| crystal | symmetry | functional | mean distance from C to its nearest neighbour [Å] |
|---|---|---|---|
| Ca2Fe2P2CN | Imma | r2SCAN meta-GGA | 1.677 |